DFT results

DFT-r2SCAN gives ordered Mg₀.₅Zn₀.₅Se (P3m1) a powder SHG coefficient of 7.27 pm/V, a max. d_SHG (all polarizations parallel) of 10.6 pm/V and a Miller δ of 0.095 pm/V.